DFT results

With PBEsol, we obtain for Pd₂IrMg₆(0001) (P3̄m1) (8.5 Å thin film) a surface energy of 1.04 J/m². With HSE06, we obtain for Ir₅W₄Mg(110) (P4/mmm) (7.9 Å thin film) (remark: doubtful: it includes the strain energy of another functional's geometry) a surface energy of 3.38 J/m². Calculations on GaRhVTi(110) (F4̄3m) (10.8 Å thin film) with PBEsol yield a surface energy of 2.24 J/m². Calculations on ordered Cd₀.₂Zn₀.₈Te(010) (Cm) (8.7 Å thin film) with SCAN+rVV10 (remark: doubtful: it includes the strain energy of another functional's geometry) yield a surface energy of 0.38 J/m². With MACE-MPA-0 (machine-learned potential), we obtain for Al₃Mn₄Ta(110) (P4/mmm) (10.6 Å thin film) a surface energy of 1.88 J/m². With HSE06, we obtain for Ag₈Cr(001) (I4/mmm) (8.1 Å thin film) (remark: doubtful: it includes the strain energy of another functional's geometry) a surface energy of 0.88 J/m². Calculations on Ba₂TeH₂(100) (I4/mmm) (13.0 Å thin film) with LDA (remark: doubtful: it includes the strain energy of another functional's geometry) yield a surface energy of 0.81 J/m². With r2SCAN, we obtain for CsO₂Cl(100) (Cmcm) (6.5 Å thin film) a surface energy of 0.22 J/m². Calculations on the (001) surface of UPb2TeO8 (P21/c) (4.0 Å film) with r2SCAN yield a surface energy of 0.68 J/m². With PBEsol, we obtain for GaCuZr(010) (Pnma) (4.1 Å thin film) a surface energy of 1.84 J/m². Calculations on SnKBr₃(100) (Cmcm) (8.6 Å thin film) with PBEsol yield a surface energy of 0.17 J/m². Calculations on the (010) surface of Pb2SeTe (Pmn21) (12.6 Å film) with SevenNet-l3i5 (machine-learned potential) yield a surface energy of 0.11 J/m². Calculations on Ni₄Mo(100) (I4/m) (5.7 Å thin film) with HSE06 (remark: doubtful: it includes the strain energy of another functional's geometry) yield a surface energy of 3.11 J/m². With r2SCAN+SOC, we obtain for the (001) surface of Pd2Au2AgCu2 (C2/m) (11.8 Å film) a surface energy of 1.48 J/m². Calculations on L21 AlFe₂Mn(110) (4.0 Å thin film) with r2SCAN+rVV10 (remark: not the ground state; doubtful: it includes the strain energy of another functional's geometry) yield a surface energy of 2.52 J/m². Calculations on IrFe₇(100) (I4/mmm) (6.0 Å thin film) with MACE-MPA-0 (machine-learned potential) yield a surface energy of 2.28 J/m². Calculations on CuBaGe₃(100) (I4mm) (9.0 Å thin film) with r2SCAN+SOC yield a surface energy of 0.65 J/m². With PBEsol, we obtain for CdCu₂GeS₄(100) (I4̄2m) (5.5 Å thin film) a surface energy of 0.80 J/m². With rev-vdW-DF2, we obtain for Ti₂NbC₃(101̄0) (P3̄m1) (10.7 Å thin film) (remark: doubtful: it includes the strain energy of another functional's geometry) a surface energy of 3.96 J/m². With PET-OMAD-S (machine-learned potential), we obtain for Mo₅WTa₆(001) (Immm) (13.5 Å thin film) a surface energy of 2.90 J/m². Calculations on the (110) surface of SrCaSn (F-43m) (16.3 Å film) with r2SCAN yield a surface energy of 0.62 J/m². With r2SCAN+D3(BJ)-ATM, we obtain for Al₃IrMg₂(101̄0) (P6₃/mmc) (13.6 Å thin film) a surface energy of 1.15 J/m². Calculations on VIn₂O₅(001) (Cmcm) (5.1 Å thin film) with HSE06 (remark: doubtful: it includes the strain energy of another functional's geometry) yield a surface energy of 1.20 J/m². Calculations on Pt₃CoFe₂(001) (P2/m) (13.0 Å thin film) with SevenNet-0 (machine-learned potential) yield a surface energy of 1.34 J/m². Calculations on IrFeTi₂(110) (Fm3̄m) (6.4 Å thin film) with LDA (remark: doubtful: it includes the strain energy of another functional's geometry) yield a surface energy of 2.76 J/m². Calculations on Pd₃Ti₃Ge₂Si(101̄0) (P6̄2m) (11.3 Å thin film) with r2SCAN yield a surface energy of 2.10 J/m². With EAM (force field), we obtain for Al₂W₃Ti₃(101̄0) (R32) (10.2 Å thin film) a surface energy of 1.49 J/m². Calculations on Pd₂NpGe₂(100) (I4/mmm) (8.2 Å thin film) with PET-OMat-S (machine-learned potential) yield a surface energy of 1.16 J/m². With PET-OMat-S (machine-learned potential), we obtain for AuNb₄(001) (C2/m) (10.8 Å thin film) a surface energy of 1.97 J/m². Calculations on the (11-20) surface of CoNiCu2 (R-3m) (6.2 Å film) with HSE06 (remark: doubtful: it includes the strain energy of another functional's geometry) yield a surface energy of 1.65 J/m². With r2SCAN, we obtain for Sn₃CuAu₂(112̄0) (P6₃22) (11.1 Å thin film) a surface energy of 0.70 J/m². With MACE-MPA-0+D3(BJ) (machine-learned potential), we obtain for the (010) surface of BaCuBiSe3 (P21/m) (4.2 Å film) a surface energy of 0.57 J/m².